Computed values

When Gd-doped polar orthorhombic HfO₂ (Pca2₁) with Gd on 6.25% of cation sites and charge-compensating vacancies on 1.56% of O sites (cell and ions relaxed to zero stress, single Hf₃₀Gd₂O₆₃ SQS cell) is calculated with DFT (PBEsol), the mean static dielectric constant at fixed strain is 22.6, the low-frequency dielectric constant along [100], the long axis, at constant strain is 20.0, the constant-strain static dielectric constant, b-axis component is 24.4 and the clamped static relative permittivity along the polar axis c is 23.3.
When polar orthorhombic (Pca21) Hf0.5Zr0.5O2 with Gd on 12.5% of the cation sites, Ti on 6.25% of the cation sites and compensating vacancies on 3.12% of the O sites (stress-free, one quasi-random Hf13Zr13Gd4Ti2O62 cell) is calculated with HSE06 hybrid DFT (remark: the polar phase is strongly distorted), the mean static dielectric constant at fixed strain is 24.8, the low-frequency dielectric constant along [100], the long axis, at constant strain is 21.3, the constant-strain static dielectric constant, b-axis component is 25.7 and the clamped static relative permittivity along the polar axis c is 27.3.
We ran r2SCAN meta-GGA on t-phase (P42/nmc) ZrO₂ with Ga and Sc dopants on 3.12% and 3.12% of the cation sites and compensating vacancies on 1.56% of the O sublattice (cell and ions relaxed to zero stress, single Zr₃₀GaScO₆₃ SQS cell) (remark: the same calculation in r2SCAN+rVV10 missed its lab check) and found that its mean static dielectric constant at fixed strain is 49.9, its smallest principal component of the clamped static dielectric tensor is 19.4, its intermediate principal static κ at fixed strain is 59.8 and its highest principal static k value at fixed strain is 70.4.
When polar orthorhombic (Pca21) HfO₂ with Ce on 6.25% of the cation sites ((111) film, biaxial strain ε = +3%, one quasi-random cation arrangement in a Hf₃₀Ce₂O₆₄ cell) is calculated with DFT (PBEsol) (remark: not checked against measurements), the mean static dielectric constant at fixed strain is 28.8, the out-of-plane static dielectric constant at fixed strain is 26.2, the orientationally averaged ε∞ is 5.29, the low-frequency dielectric constant along [100], the long axis, at constant strain is 23.0, the constant-strain static dielectric constant, b-axis component is 31.8 and the clamped static relative permittivity along the polar axis c is 31.7.
We ran r2SCAN+rVV10 on monoclinic (P21/c) Hf0.5Zr0.5O2 with Ca on 6.25% of the cation sites and compensating vacancies on 3.12% of the O sites (clamped to the polar phase's (111) plane at 0% biaxial strain, in its own lowest orientation, one quasi-random Hf15Zr15Ca2O62 cell) (remark: not checked against measurements; the monoclinic phase is strongly distorted) and found that its mean static dielectric constant at fixed strain is 23.3, its out-of-plane static dielectric constant at constant strain, long axis about 55° and twofold axis about 55° off the film normal, the normal lying in its acute angle is 21.0, its orientationally averaged ε∞ is 4.60, its smallest principal component of the clamped static dielectric tensor is 16.6, its intermediate principal static κ at fixed strain is 22.4 and its highest principal static k value at fixed strain is 30.7.
When (Al + F)-doped rutile TiO₂ (8-f.u. cell, 1 Ti replaced with Al, 1 O replaced with F) (lowest-energy config. found, zero-stress cell, s.g. Cm, ideal-rutile axes a ≤ b, monodomain, const. strain, 0 K) is calculated with DFT (PBEsol) (remark: the same calculation in r2SCAN+rVV10 missed its lab check; the cell is polar, so this may be a frozen ferroelectric's response; undoped rutile TiO2 comes out much too soft), the Tr(ε_static)/3 is 112, the a-axis static dielectric constant is 83.9, the static dielectric tensor component εbb is 83.9 and the static permittivity εc is 169.
When Ba-doped polar orthorhombic HfO₂ (Pca2₁) with Ba on 3.12% of cation sites and charge-compensating vacancies on 1.56% of O sites ((111) film, biaxial strain ε = +2%, one quasi-random cation arrangement in a Hf₃₁BaO₆₃ cell) is calculated with r2SCAN meta-GGA (remark: not checked against measurements), the mean static dielectric constant at fixed strain is 24.8, the out-of-plane static dielectric constant at fixed strain is 22.7, the orientationally averaged ε∞ is 4.66, the low-frequency dielectric constant along [100], the long axis, at constant strain is 21.1, the constant-strain static dielectric constant, b-axis component is 26.4 and the clamped static relative permittivity along the polar axis c is 27.0.
We ran DFT (PBEsol) on polar orthorhombic (Pca21) HfO2 with La on 6.25% of the cation sites and Ta on 6.25% of the cation sites ((001) film at 0% biaxial strain, one quasi-random Hf28La2Ta2O64 cell) (remark: not checked against measurements) and found that its mean static dielectric constant at fixed strain is 24.3, its out-of-plane static dielectric constant at fixed strain is 24.3, its orientationally averaged ε∞ is 5.20, its low-frequency dielectric constant along [100], the long axis, at constant strain is 21.5, its constant-strain static dielectric constant, b-axis component is 27.2 and its clamped static relative permittivity along the polar axis c is 24.3.
When the 8-formula-unit perovskite SrHfO₃ cell containing 1 Sc and 1 Nb in place of Hf atoms (lowest arrangement found, stress-free, space group P-1, pseudocubic axes a ≤ b ≤ c, single domain at 0 K and fixed strain) is calculated with DFT (PBEsol) (remark: the same calculation in r2SCAN+rVV10 missed its lab check), the Tr(ε_static)/3 is 35.8, the a-axis static dielectric constant is 33.5, the static dielectric tensor component εbb is 37.3 and the static permittivity εc is 36.6.
We ran HSE06 hybrid DFT on Hf₀.₅Zr₀.₅O₂ in the tetragonal P42/nmc phase with 18.8% cerium substitution on the cation sublattice (cell and ions relaxed to zero stress, single Hf₁₃Zr₁₃Ce₆O₆₄ SQS cell) (remark: the same calculation in r2SCAN+rVV10 missed its lab check; the tetragonal cell is distorted, and is tetragonal only on average) and found that its mean static dielectric constant at fixed strain is 32.8, its smallest principal component of the clamped static dielectric tensor is 24.5, its intermediate principal static κ at fixed strain is 33.1 and its highest principal static k value at fixed strain is 40.7.
When vacancy-compensated Y-doped HfO₂ (monoclinic, P21/c) with 6.25% Y on cation sites and 1.56% vacancies on O sites (cell and ions relaxed to zero stress, single Hf₃₀Y₂O₆₃ SQS cell) is calculated with r2SCAN meta-GGA, the mean static dielectric constant at fixed strain is 17.5, the smallest principal component of the clamped static dielectric tensor is 14.7, the intermediate principal static κ at fixed strain is 18.2 and the highest principal static k value at fixed strain is 19.6.
When the 4-formula-unit perovskite SrTiO₃ cell containing 1 N and 1 F in place of O atoms (most stable configuration found, fully relaxed, Pm symmetry, pseudocubic a ≤ b ≤ c, clamped single-domain values at 0 K) is calculated with r2SCAN+rVV10 with PBEsol's Born charges and ε∞ (remark: this method missed its lab check; functionals give different space groups; the cell is polar, so this may be a frozen ferroelectric's response; omits the quantum motion that keeps real SrTiO3 non-polar), the Tr(ε_static)/3 is 95.4, the a-axis static dielectric constant is 115, the static dielectric tensor component εbb is 113 and the static permittivity εc is 58.3.
When polar orthorhombic (Pca21) Hf₀.₅Zr₀.₅O₂ with Ce on 12.5% of the cation sites (cell and ions relaxed to zero stress, single Hf₁₄Zr₁₄Ce₄O₆₄ SQS cell) is calculated with r2SCAN meta-GGA, the mean static dielectric constant at fixed strain is 26.3, the low-frequency dielectric constant along [100], the long axis, at constant strain is 22.6, the constant-strain static dielectric constant, b-axis component is 27.8 and the clamped static relative permittivity along the polar axis c is 28.4.
When polar orthorhombic (Pca21) ZrO₂ with Ce on 6.25% of the cation sites ((001) film, biaxial strain ε = +1%, one quasi-random cation arrangement in a Zr₃₀Ce₂O₆₄ cell) is calculated with DFT-LDA (remark: not checked against measurements), the mean static dielectric constant at fixed strain is 26.9, the out-of-plane static dielectric constant at fixed strain is 28.3, the orientationally averaged ε∞ is 5.66, the low-frequency dielectric constant along [100], the long axis, at constant strain is 23.0, the constant-strain static dielectric constant, b-axis component is 29.4 and the clamped static relative permittivity along the polar axis c is 28.3.
When ZrO₂ in the tetragonal P42/nmc structure with Mg replacing 3.12% of the cations, charge-balanced by vacancies on 1.56% of the O sites (cell and ions relaxed to zero stress, single Zr₃₁MgO₆₃ SQS cell) is calculated with r2SCAN meta-GGA (remark: the same calculation in r2SCAN+rVV10 missed its lab check), the mean static dielectric constant at fixed strain is 56.6, the smallest principal component of the clamped static dielectric tensor is 19.0, the intermediate principal static κ at fixed strain is 72.1 and the highest principal static k value at fixed strain is 78.6.
When (Sc + Cl)-doped rutile TiO₂ (8-f.u. cell, 2 Ti replaced with Sc, 2 O replaced with Cl) (lowest arrangement found, stress-free, space group Imma, the ideal rutile cell's axes a ≤ b, single domain at 0 K and fixed strain) is calculated with DFT-LDA (remark: the same calculation in r2SCAN+rVV10 missed its lab check; functionals disagree over twofold along one direction; undoped rutile TiO2 comes out much too soft), the Tr(ε_static)/3 is 77.3, the a-axis static dielectric constant is 93.4, the static dielectric tensor component εbb is 93.4 and the static permittivity εc is 45.1.
We ran r2SCAN+rVV10 on vacancy-compensated Zn-doped ZrO₂ (monoclinic, P21/c) with 3.12% Zn on cation sites and 1.56% vacancies on O sites (cell and ions relaxed to zero stress, single Zr₃₁ZnO₆₃ SQS cell) and found that its mean static dielectric constant at fixed strain is 19.6, its smallest principal component of the clamped static dielectric tensor is 16.2, its intermediate principal static κ at fixed strain is 20.6 and its highest principal static k value at fixed strain is 21.9.
We ran r2SCAN+rVV10 on Mo-doped polar orthorhombic (Pca2_1) HfO₂ with Mo on 12.5% of the cation sites and compensating vacancies on 6.25% of the cation sites (cell and ions relaxed to zero stress, single Hf₂₆Mo₄O₆₄ SQS cell) and found that its mean static dielectric constant at fixed strain is 25.5, its low-frequency dielectric constant along [100], the long axis, at constant strain is 21.3, its constant-strain static dielectric constant, b-axis component is 26.9 and its clamped static relative permittivity along the polar axis c is 28.2.
We ran DFT-LDA on polar orthorhombic (Pca21) Hf₀.₅Zr₀.₅O₂ with Ce on 6.25% of the cation sites ((111) film, biaxial strain ε = 0%, one quasi-random cation arrangement in a Hf₁₅Zr₁₅Ce₂O₆₄ cell) (remark: not checked against measurements) and found that its mean static dielectric constant at fixed strain is 24.1, its out-of-plane static dielectric constant at fixed strain is 24.2, its orientationally averaged ε∞ is 5.50, its low-frequency dielectric constant along [100], the long axis, at constant strain is 21.1, its constant-strain static dielectric constant, b-axis component is 26.2 and its clamped static relative permittivity along the polar axis c is 24.9.
When vacancy-compensated Al-doped Hf₀.₅Zr₀.₅O₂ (monoclinic, P21/c) with 6.25% Al on cation sites and 1.56% vacancies on O sites (film constrained in plane to the (001) net of the polar phase, biaxially strained by +2%, own lowest-energy orientation, alloy modeled by one Hf₁₅Zr₁₅Al₂O₆₃ SQS) is calculated with r2SCAN+rVV10 (remark: not checked against measurements), the mean static dielectric constant at fixed strain is 18.1, the εr,⊥ (static, clamped), long axis and twofold axis in the film's plane is 20.4, the orientationally averaged ε∞ is 4.60, the smallest principal component of the clamped static dielectric tensor is 15.4, the intermediate principal static κ at fixed strain is 18.3 and the highest principal static k value at fixed strain is 20.6.
We ran HSE06 hybrid DFT on Pca2₁ ZrO₂ with Mg on 3.12% and Nb on 6.25% of the cation sites (cell and ions relaxed to zero stress, single Zr₂₉Nb₂MgO₆₄ SQS cell) and found that its mean static dielectric constant at fixed strain is 25.9, its low-frequency dielectric constant along [100], the long axis, at constant strain is 21.5, its constant-strain static dielectric constant, b-axis component is 28.2 and its clamped static relative permittivity along the polar axis c is 27.9.
When monoclinic (P21/c) ZrO2 with Al on 3.12% of the cation sites and F on 1.56% of the anion sites (stress-free, one quasi-random Zr31AlO63F cell) is calculated with r2SCAN+rVV10, the mean static dielectric constant at fixed strain is 19.4, the smallest principal component of the clamped static dielectric tensor is 16.0, the intermediate principal static κ at fixed strain is 20.6 and the highest principal static k value at fixed strain is 21.7.
We ran r2SCAN+rVV10 with PBEsol's Born charges and ε∞ on a periodic stack of TiO₂ and SnO₂ (100) layers sharing one rutile lattice (3 and 3 cation planes in turn, stress-free, space group P2, the ideal rutile cell's axes, single domain at 0 K and fixed strain) (remark: this method missed its lab check; the cell is polar, so this may be a frozen ferroelectric's response; undoped rutile TiO2 comes out much too soft) and found that its Tr(ε_static)/3 is 35.1, its out-of-plane εs is 20.9, its a-axis static dielectric constant is 20.9, its static dielectric tensor component εbb is 38.3 and its static permittivity εc is 46.2.
We ran DFT-LDA on P21/c HfO₂ co-doped with 6.25% Gd and 6.25% Sc on the cation sublattice, charge-compensated by vacancies on 3.12% of O sites (cell and ions relaxed to zero stress, single Hf₂₈Gd₂Sc₂O₆₂ SQS cell) and found that its mean static dielectric constant at fixed strain is 17.2, its smallest principal component of the clamped static dielectric tensor is 14.8, its intermediate principal static κ at fixed strain is 17.5 and its highest principal static k value at fixed strain is 19.3.